Calculated properties

Crystal  Symmetry  Theory  Alloy formation enthalpy from the Cm parent compounds In₂Ga₄Te₃S₃ and Al₂Ga₄Te₃S₃ [meV atom⁻¹]
AlInGa4Te3S3  Cm  HSE06+D3  -13.36